Q: What does r²SCAN give for Bi$_2$Ti$_6$N (P$\bar{3}$m1)?
A: The V$_{zz}$(Ti) is 4.73 ×10²¹ V/m², the Ti quadrupolar asymmetry parameter η$_Q$ is 0.91, the magnitude of C$_Q$(Ti) is 28.3 MHz, the max. NQR freq. (Ti) is 5.52 MHz, the V$_{zz}$(Bi) is 4.21 ×10²¹ V/m² and the Bi quadrupolar asymmetry parameter η$_Q$ is 0.04.